TiO<sub>2</sub>:Ga,Mo (rutile, 2 Ga_Ti + 1 Mo_Ti in 16 f.u.), lowest arrangement found, stress-free, space group Cm, the ideal rutile cell's axes a ≤ b, single domain at 0 K and fixed strain by PBEsol (remark: the same calculation in r2SCAN+rVV10 missed its lab check; functionals disagree on whether it's polar; the cell is polar, so this may be a frozen ferroelectric's response; undoped rutile TiO2 comes out much too soft) → lowest principal static dielectric constant 275, middle eigenvalue of ε<sub>static</sub> 358, largest principal zero-frequency dielectric constant 362